DFT results

Within HSE06, the point defect Ti(Al)× (site 2 of 3) in Al3Rh4Ti (P4/mmm) (32 atoms per supercell) is found to have a D(E) averaged from about 0.4 eV below to about 0.4 eV above E_F of 0.404 states/eV per atom.

Within HSE06+D3(BJ), Pt3HfSe6Te2 (P3m1) is found to have a D(E) averaged from about 0.4 eV below to about 0.4 eV above E_F of 0.178 states/eV per atom.

AlPtHf (P31m) was studied in rev-vdW-DF2, where its D(E) averaged from about 0.4 eV below to about 0.4 eV above E_F equals 0.433 states/eV per atom.

Within MGGAC, the point defect Nb(Ti) in AlPtCoTi (I-4m2) (1/8 substitution) is found to have a D(E) averaged from about 0.4 eV below to about 0.4 eV above E_F of 0.571 states/eV per atom.

Within r2SCAN, the point defect Ga(Mg) in CuMgP (P63/mmc) (1/24 substitution) is found to have a D(E) averaged from about 0.4 eV below to about 0.4 eV above E_F of 0.085 states/eV per atom.

AlAg3 (C2/m) was studied in HSE06, where its D(E) averaged from about 0.4 eV below to about 0.4 eV above E_F equals 0.242 states/eV per atom.

Au6Si (P4/mmm) was studied in PBEsol, where its D(E) averaged from about 0.4 eV below to about 0.4 eV above E_F equals 0.318 states/eV per atom.

VW2Si6 (I4/mmm) was studied in r2SCAN, where its D(E) averaged from about 0.4 eV below to about 0.4 eV above E_F equals 0.242 states/eV per atom.